Crystal, Case, Functional, Remark, ⁷¹Ga quadrupolar coupling constant C_Q [MHz]
a-InGaZnO4 at a low density of 4.75 g/cm³, "Ga atom (bonded to 4 O; 2.92 Å from the defect) at interstitial H (charge -1; as a hydroxyl; nearest metals Zn at 2.5 Å, In at 2.7 Å, In at 2.7 Å, Ga at 2.9 Å and Ga at 3.6 Å)", HSE06 on r²SCAN geometries, "such values missed their lab check; a learned potential made the glass; it may ionize in a larger cell; metals trap two of the electrons, and in HSE06 such forms are almost never as stable as charge +1", 24.2